(110)-oriented CsCl-type cesium iodide surface, film thickness 15.9 Å by PBE0@PBE => electron affinity 0.86 eV; vs experimental value: CsI (Pm-3m): electron affinity 0.1 eV
(11-20)-oriented SrAgAs surface (space group P6_3/mmc, No. 194), film thickness 8.9 Å by r²SCAN => electron affinity 3.14 eV
Si2N2O (space group Cmc21), (010) surface, 11.1 Å film by GGA-PBE => electron affinity 3.54 eV
(11-20)-oriented Hg5S3Se2 surface (space group R3m, No. 160), film thickness 8.5 Å by GGA-PBEsol => electron affinity 4.72 eV
(010)-oriented BeZn2S2Se surface (space group Imm2, No. 44), film thickness 5.6 Å by GGA-PBEsol => electron affinity 3.58 eV
(010)-oriented Si3GeC2 surface (space group Cc, No. 9), film thickness 10.1 Å by MS2 => electron affinity 4.76 eV
(100)-oriented tetragonal hafnium oxide surface, film thickness 5.4 Å by GGA-PBE => electron affinity 2.21 eV; vs experimental value: HfO2 (phase not stated): electron affinity 2.5 eV
(010)-oriented SnGeN2 surface (space group Ima2, No. 46), film thickness 7.8 Å by GGA-PBE => electron affinity 3.50 eV